Q: What does r²SCAN with semicore states give for the 24 In atoms in amorphous InGaZnO4 cooled from the melt at 270 K/ps (defect-free, quenched sample 1) (remark: such values missed their lab check, which had only other elements; a learned potential made the glass)?
A: The avg. ¹¹⁵In QCC magnitude (C_Q, all sites) is 216 MHz, the mean absolute ¹¹⁵In quadrupolar coupling constant C_Q over the 11 sites coordinated by 5 O atoms is 224 MHz and the mean absolute ¹¹⁵In quadrupolar coupling constant C_Q over the 12 sites coordinated by 6 O atoms is 209 MHz.